DFT results

Within rev-vdW-DF2, Al(CH3)2Cl* dissociation to Al(CH3)2* + Cl* at the (0001) surface of cobalt (remark: this method missed its lab check; it probably has a faster way to split; only an estimate, as no saddle converged; a reactant or product has no intact minimum; further bonds break past the saddle) is found to have an energy of the transition state relative to the gas-phase reactant of -0.15 eV.

the splitting of Sn(OH)-OSnOH (SnO model cluster) at the Sn–O bond by H2O2 (its O–O bond remaining unbroken) under aqueous conditions (extra explicit waters: 3, etchant: 1 M, path: new group binds to the metal first) was studied in PBE0-D3(BJ)/SMD//B3LYP-D4 (remark: this method missed its lab check; includes the metal's uptake of water; the metal may hold too few waters; forms with a further bridge, which can be much lower, were left out), where its Gibbs energy of the reactant complex relative to the separated reactants (25 °C) equals -80.2 kJ/mol, its Gibbs energy of the first transition state relative to the separated reactants (Sn-O forms, Sn-O breaks and H transfer, 25 °C) equals -57.2 kJ/mol, its Gibbs energy of the first intermediate relative to the separated reactants (with the bond whole and a new group other than water on the metal, 25 °C) equals -79.3 kJ/mol, its Gibbs energy of the second intermediate relative to the separated reactants (with the bond whole and a new group other than water on the metal, 25 °C) equals -69.1 kJ/mol, its Gibbs energy of the third transition state relative to the separated reactants (Sn-O breaks and H transfer, 25 °C) equals -43.2 kJ/mol and its Gibbs energy of the product complex relative to the separated reactants (25 °C) equals -72.6 kJ/mol.

Within HSE06 on r2SCAN+rVV10 geometries, polar orthorhombic ZrO2 (space group Pca2_1) with 3.12% of the cations replaced by La and 3.12% by V (no applied stress, one quasirandom Zr30LaVO64 supercell, lowest-energy route found for polarity inversion of 32 f.u., path unconstrained) (remark: not checked against measurements) is found to have a switching barrier of 12.5 meV per formula unit.

Within r2SCAN, Ag at the coincidence interface of Mo(110) with O-terminated α-quartz SiO2(0001) (substituting on the most compressed Mo site, one solute atom per 1.19 nm², matched at 17:6 surface cells, rotated by 4.7°, SiO2 strained by -0.9% and -4.3%) (remark: not checked against measurements; an idealized interface, with no sites tried inside the SiO2; the partner has distorted) is found to have a segregation energy from a substitutional site in bulk Mo (negative if bound) of -0.82 eV.